DFT results

crystal & space group & system & method & remark & result \\
\hline
reaction [Zn(NH3)3(H2O)3]²⁺ ⇌ [Zn(NH3)3(OH)]⁺ + 2 H2O + H⁺ in aqueous solution & - & - & ωB97M-V/SMD//B3LYP-D4 with no outer waters and a literature proton hydration energy & this method missed its lab check; the method's mean absolute error on like measurements is 4.1 log units & pKa (25 °C) 3.9; Δ_rG° at 25 °C 22.2 kJ/mol \\
Ni_3 on the α-cristobalite SiO2(101) surface, surface F concentration 4.9 nm⁻² & - & best structure from the search, no reaction with the substrate & GGA-PBEsol & the same calculation in r2SCAN+rVV10 missed its lab check; an atom lies within the surface; includes the cost of raising sunken adatoms to the surface; rests on an intact structure that is metastable against reacting with the surface & average adatom–adatom binding energy per atom of the cluster, isolated-adatom reference (positive = attractive) 0.90 eV; single-atom removal energy, referenced to an isolated adatom on the surface 2.20 eV \\
an adlayer of CHC on Mo(111) & - & 1.2 nm² cell & rev-vdW-DF2 & - & mean energy of formation per adsorbate from CH4(g) and H2(g) at 0.8 per nm² 1.26 eV; mean energy of formation per adsorbate from CH4(g) and H2(g) at 2.5 per nm² 1.09 eV; mean energy of formation per adsorbate from CH4(g) and H2(g) at 5.0 per nm² 1.18 eV; mean energy of formation per adsorbate from CH4(g) and H2(g) at 5.8 per nm² 1.18 eV; mean energy of formation per adsorbate from CH4(g) and H2(g) at 6.7 per nm² 1.47 eV; mean energy of formation per adsorbate from CH4(g) and H2(g) at 7.5 per nm² 1.71 eV \\
a 2-atom Ag cluster on Ag(111) & - & lowest form found, unreacted with the surface & RPBE & the same calculation in r2SCAN+rVV10 missed its lab check & average adatom–adatom binding energy per atom of the cluster, isolated-adatom reference (positive = attractive) 0.03 eV; single-atom removal energy, referenced to an isolated adatom on the surface 0.05 eV; ΔE per atom relative to bulk metal 0.45 eV; E_b = (E_slab + n E_atom − E_cluster/slab)/n 1.57 eV \\
amorphous-phase InGaZnO4 & - & In atom (bonded to 6 O at 2.12 to 2.59 Å), defect-free, melt-quenched sample 7 & r²SCAN & such values missed their lab check, which had only other elements; a learned potential made the glass & indium-115 quadrupolar coupling C_Q -187 MHz; EFG asymmetry parameter η 0.78 \\
Mg at the Σ3 (112)[1-10] symmetric tilt grain boundary in fcc Cu & - & substituting for Cu, 1.6 solute atoms per nm² & PBEsol + Landauer transport & the same calculation in r2SCAN missed its lab check on pure metals' clean boundaries; may not be converged & solute-induced increase in specific grain boundary resistance 0.029 fΩ m²; areal resistance 0.133 fΩ m²; mean electron reflection probability 13.1 %; area-normalised Landauer conductance, G/A 0.9796 ×10¹⁵ S/m² \\
CH3CH2CH2CH3 on Si-terminated tetragonal WSi2(112) & - & - & RPBE//rev-vdW-DF2 & the same calculation in rev-vdW-DF2 missed its lab check & adsorbate binding energy (negative = attractive) 0.20 eV; E_f (vs. CH4(g), H2(g)) 2.58 eV \\
gas-phase reaction WO2(NMe2)2 → WO2H(NMe2) + MeN=CH2 & - & - & r2SCAN-D4//PBE0-D3(BJ) & not checked against measurements & Δ‡H at 298 K (one step) 202.6 kJ/mol \\
glassy SiO_x at x = 1.75 (Si40O70 structural model) & - & reaction Si-Si + HF → Si-F + H-Si of one molecule with one Si-Si bond, at one 2.35 Å bond picked for a low product, with the attacked Si bonded to 3 O and 1 Si, and the leaving Si to 3 O and 1 Si at angles of 106°, 111° and 113° to the bond & r2SCAN+rVV10 & the glass is a bond-switching model; other bonds change too & ΔZPE‡ relative to the separated gas molecule and glass host -0.03 eV \\
amorphous Ga-Zn oxide (Ga:Zn = 1:2) & - & O atom (bonded to 1 Ga and 2 Zn at 1.80 to 1.96 Å), defect-free, quenched sample 2 & HSE06 on r2SCAN geometries & such values missed their lab check; a learned potential made the glass & ¹⁷O quadrupole coupling C_Q (eQV_zz/h) 5.85 MHz \\
benzotriazole adsorbed on bare Si(100), with buckled dimers (p(2×2)) & - & coverage 0.85 per nm², intact & rev-vdW-DF2//r2SCAN+rVV10 & the same calculation in r2SCAN+rVV10 missed its lab check & electronic adsorption energy ΔE_ads, exothermic negative -1.97 eV \\
bare Ru(0001) & - & O atom (in C4O4W; bonded to C, and to Ru of the surface; one of 2 alike) of the adsorbed product of the step W(CO)5* → W(CO)4* + CO* (earlier: W(CO)6 dissociates at its bond to CO), coverage 0.99 per nm² & r2SCAN ΔSCF on r2SCAN+rVV10 geometries & its lab check passed, but had no case like this; the product may have lower forms & Fermi-referenced O 1s XPS binding energy calibrated to a single measured peak 530.98 eV \\
180° DW on (010) in o-ZrO2 (Pca21) & - & with the tetragonal pattern reversed and the polar layers shifted by half a cell, at -1% biaxial strain across the polar axis & GGA-PBEsol & not checked against measurements & change of P across the DW, with O remaining inside its cation tetrahedron 115.4 μC/cm² \\
m-HfO2 & - & Mn(Hf) center, charge -1, spin 2, about C1 symmetry, nucleus: Hf with 7 O at 2.04 to 2.25 Å, 3.1 Å from the atom with the most spin & HSE & - & atomic spin population (Voronoi partitioning) 0.003 electrons; d-orbital spin population in the atom's PAW sphere 0.002 electrons \\
cubic RuSi & #221 & Cl trapped at a vacancy of Si & RPBE on rescaled r2SCAN geometries & not checked against measurements; the small cell strains the interstitial, raising its energy & base-10 logarithm of the number of vacancies per host atom needed to bind half of the chlorine atoms at 100 °C -65.9; base-10 logarithm of the number of vacancies per host atom needed to bind half of the chlorine atoms at 400 °C -36.6; base-10 logarithm of the number of vacancies per host atom needed to bind half of the chlorine atoms at 800 °C -23.1 \\
gaseous GeH2(NH3) & - & name: amminedihydridogermanium & ωB97X-D3(BJ) & - & Ge–H distance (center to ligand) 1.593 angstrom; R_Ge–N 2.178 angstrom; angle subtended at Ge by two H atoms 92 degrees; H–Ge–N valence angle 87 degrees \\